Calculated properties

Within r²SCAN+rVV10, Hg5Cd5Se4S6 in P2 is found to have a bulk modulus of 59 GPa. Within r2SCAN, Y2Ti2Si2O11 in P21/c is found to have a bulk modulus of 119 GPa. Within r2SCAN, ThCo2Sn in Fm-3m is found to have a bulk modulus of 122 GPa. Within r²SCAN+rVV10, Th4Ge3Bi in Pm-3m is found to have a bulk modulus of 90 GPa. Ac3Sb2N in Pnma was studied in r²SCAN+rVV10, where its bulk modulus equals 51 GPa. Within r²SCAN+rVV10, Mg2Cd5Sb2Te4 in C2/c is found to have a bulk modulus of 40 GPa. Within r²SCAN+U, Cs3VMo2(SO4)6 in P-1 is found to have a bulk modulus of 28 GPa. Rb4CaY2HfO8 in Cmce was studied in r²SCAN+rVV10, where its bulk modulus equals 91 GPa. Within r2SCAN, Sc3O in P6_322 is found to have a bulk modulus of 92 GPa. Within r2SCAN, Pb3Cd2S3F4 in C2 is found to have a bulk modulus of 42 GPa. Within r²SCAN+rVV10, Pt3Cu6Ge in Cmmm is found to have a bulk modulus of 196 GPa. Within r²SCAN+rVV10, Nb6PdZn in Pm-3 is found to have a bulk modulus of 185 GPa. Within r²SCAN+rVV10, Tl2Nb4O11 in C2/c is found to have a bulk modulus of 162 GPa. HgMo2Te4 in P-3m1 was studied in r²SCAN+rVV10, where its bulk modulus equals 37 GPa. Ca8Ge11MoO32 in C2 was studied in r2SCAN, where its bulk modulus equals 146 GPa. Na2ZnGeS4 in Pc was studied in r2SCAN, where its bulk modulus equals 30 GPa. LiMgNiScO4 in P4/mmm was studied in r²SCAN+U, where its bulk modulus equals 178 GPa. Within r2SCAN, Cu4MgO5 in I4/m is found to have a bulk modulus of 125 GPa. Within r²SCAN+rVV10, CuAl4P7 in I4_1/a is found to have a bulk modulus of 90 GPa. TaNb2AuC2S in R3m was studied in PBEsol, where its bulk modulus equals 206 GPa. Within r²SCAN+rVV10, Al3AsSe3 in Cmc2_1 is found to have a bulk modulus of 49 GPa. TiPd4Zn3 in P2_1/m was studied in r2SCAN, where its bulk modulus equals 164 GPa. Within PBEsol, HfTa2C3 in Immm is found to have a bulk modulus of 314 GPa. Within r²SCAN+U, TlCa5Co2(SeO3)8 in C2 is found to have a bulk modulus of 50 GPa.